Computed values

formula  space group  case  method  remark  result  experiment
potassium chloride (KCl)  -  (001) slab, 15.6 Å film  r²SCAN  -  calculated smallest direct gap 5.830 eV  bulk KCl (Fm-3m): band gap = 8.4 eV (direct)
TiAl2  I41/amd  neutral C interstitial, 24-atom cell, Al-rich  PET-MAD-S 1.6 (machine-learned potential)  -  formation energy 0.08 eV  -
ZrWS4  P-6m2  V substituting for Zr, 1 in 4  PBE+D3(BJ)  -  density of states within about 0.4 eV of the Fermi level 0.248 states/eV per atom; spin polarisation near the Fermi level 37.26 %; net spin moment of the cell 1.282 μB; largest spin moment on one atom 0.835 μB  -
intermetallic ScTaAl$_{2}$  Pmn2$_{1}$, orthorhombic  (100) slab, 7.6 Å film  BLYP  -  density of states within about 0.2 eV of the Fermi level 0.845 states/eV per atom  -
Ba$_{2}$ZnCdO$_{2}$Se$_{2}$  Pm, monoclinic  -  HSE03  -  calculated band gap 1.20 eV  -
ZrTiAs$_{2}$Br$_{2}$  P2/m, monoclinic  two-dimensional (2D) nanosheet, 1 layer  PBE+D3(BJ)  doubtful: the k-mesh, or the interpolation on it, may be too coarse  density of states within about 0.2 eV of the Fermi level 0.316 states/eV per atom  -
intermetallic CaBi$_{2}$  Cmcm, orthorhombic  (001) slab, 11.3 Å film  PBE+D3(BJ)  -  work function 3.75 eV  -
zinc blende CdS  -  -  PET-MAD-S 1.6 (machine-learned potential)  -  highest zone-centre vibration of the computed cell 290.4 cm⁻¹  -
K$_{2}$AgSbCl$_{6}$  Fm$\bar{3}$m, cubic  -  PET-OMat-S (machine-learned potential)  -  volume 30.6 Å³/atom  -
intermetallic Zr$_{2}$IrAuSn$_{2}$  R3m, rhombohedral  (11$\bar{2}$0) slab, 11.3 Å film  PBE  -  work function 4.21 eV  -
intermetallic TiWRu$_{2}$  P4/mmm, tetragonal  (110) slab, 10.4 Å film  r²SCAN  doubtful: it includes the strain energy of another functional's geometry  surface energy 2.60 J/m2  -
TaV2W3  Cmmm  -  LDA  -  lowest optical phonon at the zone centre (negative if imaginary) 63.21 cm⁻¹  -
indium aluminum antimonide (In$_{2}$AlSb$_{3}$)  I$\bar{4}$m2, tetragonal  neutral aluminum-on-indium antisite defect, 30-atom cell  PBE+D3(BJ)  -  calculated gap between filled and empty levels 0.018 eV  -
tantalum phosphide (TaP)  Fdd2, orthorhombic  -  PET-OMat-S (machine-learned potential)  -  volume 15.9 Å³/atom  -
BaSrRhO4  I4mm  -  r2SCAN+rVV10  -  density of states within about 0.4 eV of the Fermi level 0.382 states/eV per atom; spin polarisation near the Fermi level -57.78 %; largest spin moment on one atom 0.631 μB  -
PbTiO3  Amm2  -  SevenNet-l3i5 (machine-learned potential)  -  highest zone-centre vibration of the computed cell 763.1 cm⁻¹  -
Ni$_{3}$Pt$_{5}$GeSi$_{3}$  Pm, monoclinic  -  PBE  -  density of states within about 0.4 eV of the Fermi level 0.294 states/eV per atom  -
CuBiOTe  P4/nmm  -  PBEsol  -  volume 19.0 Å³/atom  -
pyrite-type NiS$_{2}$  -  (001) slab, 5.5 Å film  PBE  doubtful  density of states within about 0.2 eV of the Fermi level 0.476 states/eV per atom  -
Si$_{3}$Ge$_{2}$Sn  P3m1, trigonal  -  PBEsol  -  formation energy 0.09 eV/atom  -
Sc$_{2}$Ge$_{2}$SeS$_{4}$  P3m1, trigonal  -  LDA (VWN)  doubtful: it includes the strain energy of another functional's geometry  energy of mixing from Sc2Ge2Se5 and Sc2Ge2S5 in the P-3m1 structure 14.01 meV/atom  -
indium phosphide (InP)  -  thin (110)-oriented layer, about 8 Å thick, with Sb for the outermost P  HSE06@PBE  -  calculated smallest direct gap 1.174 eV  -
zirconium cobalt hydride (ZrCoH$_{3}$)  Cmcm, orthorhombic  -  PBE  -  density of states within about 0.2 eV of the Fermi level 0.368 states/eV per atom; spin polarisation near the Fermi level 1.39 %; largest spin moment on one atom 0.660 μB  -
GeSc$_{2}$SeTe$_{3}$  Imm2, orthorhombic  (010) slab, 8.7 Å film  HSE06  -  calculated smallest direct gap 1.233 eV  -